Computed values

antipolar orthorhombic (Pbca) ZrO2 with Sb on 18.8% of the cation sites and compensating vacancies on 4.69% of the O sites, stress-free, one quasi-random Zr26Sb6O61 cell by DFT-LDA (remark: not checked against measurements; a more distorted form of the stress-free antipolar phase is lower) → ΔE vs. Pca2_1 12.8 meV per formula unit
P42/nmc-phase HfO₂ with 12.5% La and 6.25% Ce cation substitution, compensated by vacancies on 3.12% of the O sites, stress-free, one quasi-random Hf26La4Ce2O62 cell by HSE06 on r2SCAN+rVV10 geometries (remark: the same calculation in r2SCAN+rVV10 missed its lab check; the polar phase is strongly distorted; the tetragonal cell is distorted, and is tetragonal only on average) → ΔE vs. Pca2_1 -3.7 meV per formula unit